First-principles data

r2SCAN+D3(BJ) predicts that TlCl3 (space group C2/m) has a bulk modulus of 15 GPa. rVV10 predicts that Zr3S2Se3Te (space group Cm) has a bulk modulus of 32 GPa. PET-OMAD-S (machine-learned potential) gives ordered Y2Se1.5S0.5Te (space group C2) a bulk modulus of 41 GPa. SevenNet-l3i5 (machine-learned potential) gives BaPd2Ag4 (space group I4/mmm) a bulk modulus of 88 GPa. PET-MAD-S 1.6 (machine-learned potential) gives Ra2SrPtO6 (space group Fm-3m) a bulk modulus of 103 GPa. MACE-MPA-0 (machine-learned potential) gives V4Pt5Pd (space group P4/mmm) a bulk modulus of 228 GPa. bond-order (force field) predicts that CdZn2Te3 (space group Cmc2_1) has a bulk modulus of 50 GPa. PBEsol predicts that K2Li2RhO4 (space group C2/m) has a bulk modulus of 79 GPa. MACE-MPA-0 (machine-learned potential) predicts that V7Si (space group I4/mmm) has a bulk modulus of 185 GPa. PBEsol predicts that ScRhSi3 (space group Cmmm) has a bulk modulus of 132 GPa. HSE06 predicts that ZnCd3Hg2S6 (space group P1) has a bulk modulus of 61 GPa. MACE-MPA-0 (machine-learned potential) gives TaV5CrGa (space group Pmm2) a bulk modulus of 136 GPa. PBEsol gives Y6CoCu5 (space group Immm) a bulk modulus of 81 GPa. MACE-MPA-0 (machine-learned potential) predicts that La2Rh2In3 (space group C2/m) has a bulk modulus of 71 GPa. SevenNet-0 (machine-learned potential) predicts that CaYCu2Ga4 (space group Amm2) has a bulk modulus of 74 GPa. MACE-MPA-0 (machine-learned potential) predicts that Ta2Nb5N7 (space group P-6m2) has a bulk modulus of 405 GPa.